Zr3Fe2Au (101) (space group P4/mmm), 11.8 Å slab
functional: EAM (force field)
surface energy γ: 1.97 J m⁻²

RhZn8 (space group I4/mmm)
functional: vdW-DF-cx
remark: doubtful: it includes the strain energy of another functional's geometry
enthalpy of formation: -0.12 eV per atom